Computed values

Q: What does r²SCAN+rVV10 give for an indium adatom on niobium (110)?
A: The distance to the nearest Nb atom (at the easiest hop's saddle) is 2.88 Å, the height above the clean surface's outermost atom (at the easiest hop's saddle) is 2.39 Å, the Bader charge (at the easiest hop's saddle) is -0.07 e and the magnitude of its Hirshfeld spin moment (at the easiest hop's saddle) is 0.00 μB.